Calculated properties

When ScIn$_3$S$_6$ [P$\bar{4}$m2] is calculated with r2SCAN+rVV10, the computed band gap is 1.3 eV.

When HgZn$_2$In$_4$Se$_9$ [P1] is calculated with hybrid DFT (HSE06), the computed band gap is 1.7 eV.

We ran hybrid DFT (HSE06) on CsRbSc$_6$In$_6$(NO$_2$)$_2$F$_{40}$ [Pm] and found that its computed band gap is 5.0 eV.

We ran HSE06+D3 on Fe$_2$PdS$_4$ [Imma] and found that its computed band gap is 0.0 eV.

When BiInO3 [Pna21] is calculated with DFT (r2SCAN), the computed band gap is 3.5 eV.

We ran hybrid DFT (HSE06) on orthorhombic lanthanum yttrium oxide and found that its computed band gap is 6.3 eV.

When Ba$_2$Sm$_2$Mn$_4$O$_{11}$ [P2] is calculated with hybrid DFT (HSE06) (remark: 4f levels left out), the computed band gap is 0.0 eV.

When Sc$_2$SnSe$_5$ [P$\bar{6}$m2] is calculated with r2SCAN+rVV10, the computed band gap is 0.2 eV.

We ran hybrid DFT (HSE06) on TlAuO$_2$ [Cmcm] and found that its computed band gap is 2.1 eV.

When CaMgTe2 [P3m1] is calculated with hybrid DFT (HSE06), the computed band gap is 2.5 eV.

We ran hybrid DFT (HSE06) on MgInGaSe$_4$ [I$\bar{4}$] and found that its computed band gap is 2.5 eV.

When Y$_2$MnFeO$_6$ [P2$_1$/c] is calculated with DFT (r2SCAN), the computed band gap is 0.4 eV.